First-principles data

Compound	Case	Theory	Remark	Result
a regular In-O bond near the interface of amorphous SiO2 on amorphous InGaZnO4	1.8 Å into the amorphous InGaZnO4 from interface 1, total charge 0, reaction: among the atoms of In-O + HF, a step that breaks In-O, In-O, Zn-O, Zn-F, Zn-O and O-H and forms In-O, In-F, Zn-O, Zn-O and O-H	r²SCAN+rVV10	one path at one site in one model; a more direct path may be much lower; may include a change elsewhere in the stack; not checked against measurements	activation energy of the forward reaction 1.06 eV; activation energy for the reverse reaction, Ea,r 1.10 eV
O vacancy near the nitrided SiO2/4H-SiC interface (polar faces)	0.4 Å into the amorphous SiO2 from interface 1, the Si face, (0001), of 4H-SiC against nitrided SiO2, total charge 0, reaction: Si-Si + H2O → Si-OH + H-Si	DFT (r2SCAN)	one path at one site in one model; may include a change elsewhere in the stack; an end point may not be fully relaxed; not checked against measurements	activation energy of the forward reaction 0.97 eV; activation energy for the reverse reaction, Ea,r 1.94 eV; ΔE_rxn -0.96 eV
Si2N• dangling-bond center near the nitrided SiO2/Si(001) interface	1.9 Å into the amorphous SiO2 from interface 2, total charge 0, reaction: N-H → bare N + H on a nearby anion	RPBE	one path at one site in one model; not checked against measurements	activation energy of the forward reaction 2.95 eV; activation energy for the reverse reaction, Ea,r 0.65 eV; ΔE_rxn 2.30 eV
regular O atom near the interface of amorphous Al2O3 on β-Ga2O3(-201)	1.1 Å into the amorphous Al2O3 from interface 1, total charge +1, reaction: O-H → H on another O, sought towards the channel's middle	HISS	one path at one site in one model; not checked against measurements	activation energy of the forward reaction 0.06 eV; activation energy for the reverse reaction, Ea,r 0.05 eV; ΔE_rxn 0.01 eV
intact Al–O bond near the amorphous ZrO2/amorphous Al2O3 interface	1.0 Å into the amorphous Al2O3 from interface 1, total charge 0, reaction: Al-O + H2 → Al-H + H-O	r²SCAN+rVV10	one path at one site in one model; not checked against measurements	activation energy of the forward reaction 0.33 eV; activation energy for the reverse reaction, Ea,r 0.27 eV; ΔE_rxn 0.06 eV
regular Hf-O bond near the interface of monoclinic HfO2(001) on amorphous SiO2	0.3 Å into the monoclinic HfO2 from interface 1, total charge 0, reaction: Hf-O + NH3 → Hf-NH2 + H-O	HISS	one path at one site in one model; not checked against measurements	activation energy of the forward reaction 2.37 eV; activation energy for the reverse reaction, Ea,r 0.88 eV; ΔE_rxn 1.49 eV
intact Hf–O bond near the amorphous HfO2/amorphous InGaZnO4 interface	1.5 Å into the amorphous HfO2 from interface 2, total charge 0, reaction: Hf-O + H2 → Hf-H + H-O	RPBE	one path at one site in one model; more than one step, with one saddle converged; not checked against measurements	activation energy of the forward reaction 0.87 eV; activation energy for the reverse reaction, Ea,r 0.51 eV
vacant O site near the interface of SiO2 on both polar faces of GaN	6.1 Å into the amorphous SiO2 from interface 1, the Ga face, (0001), of GaN against SiO2, total charge 0, reaction: Si-Si + H2O → Si-OH + H-Si	RPBE	one path at one site in one model; may include a change elsewhere in the stack; not checked against measurements	activation energy of the forward reaction 1.01 eV; activation energy for the reverse reaction, Ea,r 3.49 eV; ΔE_rxn -2.48 eV
a Si dangling bond (backed by three Si) near the interface of HfO2/SiO2 on Si(001)	0.6 Å into the Si from interface 4, the lower (001) face of Si against SiO2, total charge 0, reaction: Si-H → bare Si + H on a nearby anion	hybrid DFT (HSE06)	one path at one site in one model; this method missed its lab check	activation energy of the forward reaction 2.22 eV
regular Si-O bond near the interface of SiO2 on the polar faces of Al0.25Ga0.75N	1.6 Å into the amorphous SiO2 from interface 1, the metal face, (0001), of Al0.25Ga0.75N against SiO2, total charge 0, reaction: Si-O + H2 → Si-H + H-O	hybrid DFT (HSE06)	one path at one site in one model; may include a change elsewhere in the stack; not checked against measurements	activation energy of the forward reaction 1.19 eV; activation energy for the reverse reaction, Ea,r 1.59 eV; ΔE_rxn -0.40 eV
Si dangling bond back-bonded to three Si atoms near the Al2O3/Si(001) interface	0.5 Å into the Si from interface 2, the lower (001) face of Si against Al2O3, total charge 0, reaction: Si• + HF → Si-F + H	LC-ωPBE	one path at one site in one model; the released atom ends up bonded, not free; an end point may not be fully relaxed; more than one step, with one saddle converged; the path dips below its start; not checked against measurements	activation energy of the forward reaction 0.80 eV
vacant O site near the interface of amorphous Al2O3 on bixbyite-phase In2O3(001)	7.3 Å into the bixbyite In2O3 from interface 1, total charge +1, reaction: H in the O vacancy → the vacancy + H on a nearby anion	DFT (r2SCAN)	one path at one site in one model; not checked against measurements	activation energy of the forward reaction 1.64 eV; activation energy for the reverse reaction, Ea,r 0.70 eV; ΔE_rxn 0.94 eV
vacant N site near the interface of Si3N4 on both polar faces of GaN	1.2 Å into the amorphous Si3N4 from interface 1, the Ga face, (0001), of GaN against Si3N4, total charge +2, reaction: H in the N vacancy → the vacancy + H on a nearby anion	DFT (r2SCAN)	one path at one site in one model; a higher saddle may be missing; more than one step, with one saddle converged; not checked against measurements	activation energy of the forward reaction 2.50 eV
near-interface N dangling bond back-bonded to two Si for Si3N4 on Si(001)	0.4 Å into the Si from interface 1, total charge 0, reaction: N• + H2 → N-H + H	hybrid DFT (HSE06)	one path at one site in one model; the released atom ends up bonded, not free; the reactants have a lower arrangement; not checked against measurements	activation energy of the forward reaction 0.22 eV
a regular Ga-O bond near the interface of amorphous Al2O3 on amorphous InGa3Zn2O8	1.3 Å into the amorphous Al2O3 from interface 1, total charge 0, reaction: among the atoms of Ga-O + H2, a step that breaks H-H and forms O-H and Al-H	hybrid DFT (HSE06)	one path at one site in one model; a more direct path may be much lower; a higher saddle may be missing; not checked against measurements	activation energy of the forward reaction 1.41 eV; activation energy for the reverse reaction, Ea,r 0.51 eV
a Si dangling bond (backed by three Si) near the interface of HfO2 on Si(001)	0.6 Å into the Si from interface 1, the upper (001) face of Si against HfO2, total charge 0, reaction: Si• + H2O → Si-OH + H	hybrid DFT (HSE06)	one path at one site in one model; the released atom ends up bonded, not free; an end point may not be fully relaxed; more than one step, with one saddle converged; not checked against measurements	activation energy of the forward reaction 1.51 eV; activation energy for the reverse reaction, Ea,r 1.16 eV
Ga dangling bond with two As and one O back-bond near the Al2O3/Ga-terminated GaAs(001) interface	0.8 Å into the GaAs from interface 1, the upper cation-terminated (001) face of GaAs against Al2O3, total charge +1, reaction: Ga-H + H in a bond of the channel → bare Ga + H2	HISS	one path at one site in one model; the bonds that change differ from those named; the reactants have a lower arrangement; not checked against measurements	activation energy of the forward reaction 1.18 eV; ΔE_rxn -0.07 eV
a Si dangling bond (backed by three N) near the interface of Si3N4 on the polar faces of Al0.25Ga0.75N	5.1 Å into the amorphous Si3N4 from interface 2, the N face, (000-1), of Al0.25Ga0.75N against Si3N4, total charge 0, reaction: Si• + H2 → Si-H + H	LC-ωPBE	one path at one site in one model; not checked against measurements	activation energy of the forward reaction 0.44 eV; activation energy for the reverse reaction, Ea,r 0.24 eV; ΔE_rxn 0.20 eV
near-interface N dangling bond back-bonded to three Ga atoms in Al2SiO5/GaN(0001)	1.0 Å into the GaN from interface 2, the N face, (000-1), of GaN against Al2SiO5, total charge 0, reaction: N• + H2 → N-H + H	HISS	one path at one site in one model; not checked against measurements	activation energy of the forward reaction 0.34 eV; activation energy for the reverse reaction, Ea,r 0.75 eV; ΔE_rxn -0.41 eV
regular Al-O bond near the interface of Al2O3 on As-terminated In0.5Ga0.5As(001)	1.0 Å into the amorphous Al2O3 from interface 1, the upper As-terminated (001) face of In0.5Ga0.5As against Al2O3, total charge 0, reaction: Al-O + H2 → Al-H + H-O	r²SCAN+rVV10	one path at one site in one model; the bonds that change differ from those named; not checked against measurements	activation energy of the forward reaction 2.21 eV; activation energy for the reverse reaction, Ea,r 0.29 eV; ΔE_rxn 1.92 eV
near-interface oxygen vacancy in a-La2O3/a-SiO2	1.8 Å into the amorphous La2O3 from interface 1, total charge +2, reaction: H in the O vacancy + H on a nearby anion → the vacancy + H2	DFT (r2SCAN)	one path at one site in one model; not checked against measurements	activation energy of the forward reaction 0.52 eV; activation energy for the reverse reaction, Ea,r 0.16 eV; ΔE_rxn 0.36 eV
ordinary bond between two Ge atoms close to where nitrided GeO2 meets the (001) face of germanium	1.1 Å into the Ge from interface 2, total charge 0, reaction: Ge-Ge + H2 → Ge-H + H-Ge	hybrid DFT (HSE06)	one path at one site in one model; not checked against measurements	activation energy of the forward reaction 2.65 eV; activation energy for the reverse reaction, Ea,r 1.82 eV; ΔE_rxn 0.83 eV
Si dangling bond with two Ge back bonds and one O back bond near the interface between a HfO2/SiO2 stack and Si0.75Ge0.25(001) strained to the Si lattice constant	0.4 Å into the Si0.75Ge0.25 from interface 4, the lower (001) face of Si0.75Ge0.25 against SiO2, total charge +1, reaction: Si-H + H on an anion → bare Si + H2	DFT (r2SCAN)	one path at one site in one model; the reactants have a lower arrangement; the same calculation in HSE06 missed its lab check	activation energy of the forward reaction 0.74 eV; ΔE_rxn 0.13 eV
undercoordinated Si atom (two bonds to O, one to Si, one dangling) near the boundary between SiO2 and the (110) surface of Si0.75Ge0.25 strained to a Si substrate	1.4 Å into the amorphous SiO2 from interface 1, total charge 0, reaction: Si-H + HF → Si-F + H2	hybrid DFT (HSE06)	one path at one site in one model; not checked against measurements	activation energy of the forward reaction 1.55 eV